DFT results

SrClI (P4/nmm)
functional: PBEsol
volume: 30.4 Å³ per atom

MnTl12 (No. 204)
functional: PBEsol
volume: 27.5 Å³ per atom

Ta4Pd (No. 69)
functional: MS-PBEl
volume: 17.1 Å³ per atom

HfTa2C3 (No. 164)
functional: MACE-MPA-0 (machine-learned potential)
volume: 13.6 Å³ per atom

WC-type HfS (No. 187)
functional: PET-OMAD-S (machine-learned potential)
volume: 16.6 Å³ per atom

Pt3Cd2Cu (No. 164)
functional: OFR2
volume: 15.7 Å³ per atom

La6N2O2SeS3 (Cm)
functional: SevenNet-0 (machine-learned potential)
volume: 23.4 Å³ per atom

TiSnTe (No. 129)
functional: OFR2
volume: 22.0 Å³ per atom

LiCuHgPbTe4 (No. 82)
functional: r²SCAN
volume: 32.5 Å³ per atom

SrLaAu2Ga2 (No. 164)
functional: PBEsol
volume: 23.7 Å³ per atom

Li2BeSnSe4 (No. 82)
functional: PET-OMAD-S (machine-learned potential)
volume: 22.6 Å³ per atom

LaAuZn2Ge (I4mm)
functional: r²SCAN
volume: 20.2 Å³ per atom